Simulation summary

With PBEsol, we obtain for trigonal Hf$_3$TiBi$_2$P$_2$ (P3m1) a lowest optical phonon at the zone centre (negative if imaginary) of 69.90 cm⁻¹.
Calculations on tetragonal SrRu$_2$GeAs (I4mm) with HSE06 yield a formation energy of -0.72 eV per atom.
With PBEsol, we obtain for orthorhombic YCu$_3$Si$_2$ (Cmmm) (remark: without LO-TO splitting) a highest zone-center phonon of 399 cm⁻¹.
Calculations on trigonal Y$_2$Zn$_6$In (P-3m1) with PET-MAD-S 1.6 (machine-learned potential) (remark: without LO-TO splitting) yield a highest zone-center phonon of 202 cm⁻¹.
With LDA, we obtain for tetragonal MgGa$_2$Se$_4$ (P-42m) (remark: without LO-TO splitting) a highest zone-center phonon of 312 cm⁻¹.
With PET-OMAD-S (machine-learned potential), we obtain for tetragonal VPd$_2$Au (P4/mmm) an elastic constant C44 of 77.12 GPa, a Poisson's ratio (Hill average) of 0.348, a longitudinal speed of sound in a polycrystal of 4.624 km/s, a transverse speed of sound in a polycrystal of 2.231 km/s and an elastic Debye temperature of 304.9 K.
Calculations on MoAl2Cu (Pmmm) with HSE06 yield a lowest optical phonon at the zone centre (negative if imaginary) of 106.0 cm⁻¹.
Calculations on Cs2PbI4 (C2/m) with MACE-MPA-0 (machine-learned potential) (remark: without LO-TO splitting) yield a highest zone-center phonon of 89 cm⁻¹.
Calculations on monoclinic Ba$_2$CdO$_3$ (C2/c) with r²SCAN+D3(BJ) (remark: doubtful) yield a hole mass (harmonic mean over directions) of 2.150 m_e.
With HSE06+D3(BJ), we obtain for monoclinic SnGeSe$_4$ (C2/m) (biaxially strained by +0.75% in the (100) plane) a calculated smallest direct gap of 1.032 eV.
Calculations on BaAgAuF₆ (C2) (+6.75% shear strain between [001] and [010]) with r2SCAN yield a mean distance to the nearest neighbour of 2.092 Å, a shortest distance from Ag to its first shell of neighbours of 2.144 Å and a longest distance from Ag to its first shell of neighbours of 2.409 Å.
Calculations on tetragonal BaMgAu$_2$Sn (I-4m2) with HISS yield a density of states within about 0.2 eV of the Fermi level of 0.349 states/eV per atom.
With MS2, we obtain for monoclinic Cd$_2$Sn$_2$As$_3$Sb (C2) (remark: doubtful: it includes the strain energy of another functional's geometry) a formation energy of -0.07 eV per atom.
Calculations on tetragonal WNi$_3$In$_2$ (P4/mmm) with PBEsol yield an elastic constant C33 of 204.8 GPa, an elastic constant C44 of 92.06 GPa, a Poisson's ratio (Hill average) of 0.348, a longitudinal speed of sound in a polycrystal of 4.669 km/s, a transverse speed of sound in a polycrystal of 2.252 km/s and an elastic Debye temperature of 311.4 K.
With LDA, we obtain for Sc3HfZr2Ni6 (C2/m) (remark: doubtful: it includes the strain energy of another functional's geometry) a formation energy of -0.44 eV per atom.
Calculations on trigonal Nb$_2$CN (P3m1) with PBEsol yield a lowest optical phonon at the zone centre (negative if imaginary) of 112.6 cm⁻¹.